DFT results

Sr3Sb2O8 in R-3m, -1% biaxial strain in the (0001) plane by TM → calculated Eg 2.9 eV
Ti4CoCu3 in I4mm, -1.6% biaxial strain in the (001) plane by DFT (PBEsol) → DOS within ~0.2 eV of EF 0.782 states/eV per atom, total energy per atom referenced to zero strain 3.192 meV/atom, mean biaxial stress (tension positive) -2.351 GPa
C2H2N2S in Pnma, under an applied pressure of 4 GPa by rVV10 → cell volume per atom 11 Å³ per atom
Hf4Zr4Mo3WIr4 in P-43m, +1.5% biaxial strain in the (001) plane by DFT (PBEsol) → calculated Eg 0.0 eV
Gd2HfN2S2 in I4/mmm by r2SCAN meta-GGA → average electron effective mass 0.25 m_0
Ga7Ti in Fm-3m, under biaxial strain of -1% in the (001) plane by DFT-LDA → DOS within ~0.2 eV of EF 0.533 states/eV per atom
Ag3Au4Pd in I4/mmm, (001) biaxial strain, ε∥ = +2.4%, ε⊥ = 0 by optB88-vdW → calculated Eg 0.0 eV
V2Mo3 in R-3m by HSE06 hybrid DFT → DOS within ~0.2 eV of EF 0.473 states/eV per atom
MoRh6Ti8W in I4/mmm by DFT (PBEsol) → DOS within ~0.4 eV of EF 0.924 states/eV per atom
double perovskite Ba2O6ScTa by MACE-MPA-0+D3(BJ) (machine-learned potential) → cell volume per atom 14 Å³ per atom
Mo8Nb2Ta in C2/m, (001) biaxial strain, ε∥ = +2%, ε⊥ = 0 by r2SCAN meta-GGA → DOS within ~0.4 eV of EF 0.510 states/eV per atom, mean biaxial stress (tension positive) 10.00 GPa
CrWZr10 in P-1 by r2SCAN meta-GGA → calculated Eg 0.0 eV
ordered CdS0.25Se0.75 in Pmm2 by r2SCAN meta-GGA → S-wave velocity of the polycrystalline material 1.714 km/s, elastic Debye temperature θD 189.5 K
OTi2Zr2 in P4/mmm by SCAN (remark: doubtful: it includes the strain energy of another functional's geometry) → ΔHf -1.2 eV atom⁻¹
AgCaFTe in P4/nmm, [001] axis strained uniaxially by +1% by DFT (PBEsol) → cell volume per atom 20 Å³ per atom
AuCu3Mg2 in R-3m by DFT (PBEsol) → ΔHf -0.2 eV atom⁻¹
ordered AlSe0.5S0.5 in Cm by PET-OMat-S+D3(BJ) (machine-learned potential) → ΔHf -0.7 eV atom⁻¹
Al5Ni4Ti in P4/mmm, under biaxial strain of -2% in the (001) plane by TPSS → DOS within ~0.2 eV of EF 0.508 states/eV per atom, total energy per atom referenced to zero strain 6.794 meV/atom, mean biaxial stress (tension positive) -3.571 GPa
Al3As2P in I-4m2 by DFT (PBEsol) → ΔHf -0.5 eV atom⁻¹
TiNbW2Al12 in Pmmm, +1.5% uniaxial strain along [100] by SCAN → DOS within ~0.4 eV of EF 0.316 states/eV per atom
ClF3PdTl2 in Amm2 by WC → Hill shear modulus 9.85 GPa, Hill-averaged Young's modulus 26.17 GPa, Hill-averaged Poisson ratio 0.329, longitudinal wave velocity of the polycrystalline aggregate 2.395 km/s, S-wave velocity of the polycrystalline material 1.209 km/s
Zr2W3Cr in R-3m by OFR2 → DOS within ~0.2 eV of EF 0.506 states/eV per atom
MgErIr4 in F-43m by DFT (PBEsol) → cell volume per atom 17 Å³ per atom
Ag2Ca3N2Rh2Sr in Fmmm by DFT (PBEsol) → bulk modulus B 79 GPa
ZnGaAlS4 in I-4, +2.4% biaxial strain in the (001) plane, other dimensions held by DFT (PBEsol) → average electron effective mass 0.24 m_0
Br2C4F6Te in C2/c by SevenNet-0+D3(BJ) (machine-learned potential) → cell volume per atom 18 Å³ per atom
BaO6Rh2Sr in P3m1, under biaxial strain of +1.2% in the (0001) plane by DFT (PBEsol) → calculated Eg 0.0 eV
YFe2N6 in P6/mmm by optB88-vdW+U+SOC (remark: doubtful) → DOS within ~0.2 eV of EF 0.303 states/eV per atom
CaNa3Se4Y in P-43m by DFT (PBEsol) → ΔHf -1.2 eV atom⁻¹
Cu6InSn in P-6m2, (0001) biaxial strain, ε∥ = +1.5%, ε⊥ = 0 by r2SCAN meta-GGA → mean nearest-neighbour (NN) spacing 2.624 Å, smallest first-neighbour distance of copper 2.581 Å, maximum first-shell bond length around copper 2.999 Å
half-Heusler LiInGe in F-43m by DFT-LDA → DOS within ~0.2 eV of EF 0.044 states/eV per atom
Cr2Fe5Pd3 in P2/m, [001]–[010] shear strain: +1.12% by DFT (PBEsol) (remark: doubtful) → DOS within ~0.2 eV of EF 0.993 states/eV per atom, spin polarisation near the Fermi level -20.24 %, maximum atom-resolved spin moment 2.857 μ_B, total energy per atom referenced to zero strain 0.391 meV/atom, shear stress 0.911 GPa